{"compound": "CuZr", "space_group": "Cm", "system": "+0.75% biaxial strain in the (001) plane", "method": "MACE-MPA-0 (machine-learned potential)", "volume [Å³ per atom]": 17.9}